Calculated properties

[r2SCAN+rVV10] Sr-doped polar orthorhombic Hf0.5Zr0.5O2 (Pca2₁) with Sr on 3.12% of cation sites and charge-compensating vacancies on 1.56% of O sites, (111) film, +3% biaxial strain, one Zr16Hf15SrO63 SQS: ECN of Sr = 6.3, average bond distance of Sr to its bonded neighbors = 2.463 Å, ECN of Hf = 6.5, average bond distance of Hf to its bonded neighbors = 2.137 Å, ECN of Zr = 6.3, average bond distance of Zr to its bonded neighbors = 2.150 Å
[r2SCAN+rVV10] antipolar orthorhombic (Pbca) ZrO2 with Sr on 3.12% of the cation sites and compensating vacancies on 1.56% of the O sites, clamped to the polar phase's (001) plane at -1% biaxial strain, in its own lowest orientation, one quasi-random Zr31SrO63 cell: ECN of Sr = 6.3, average bond distance of Sr to its bonded neighbors = 2.448 Å, ECN of Zr = 6.7, average bond distance of Zr to its bonded neighbors = 2.140 Å, ECN of O = 3.4, average bond distance of O to its bonded neighbors = 2.140 Å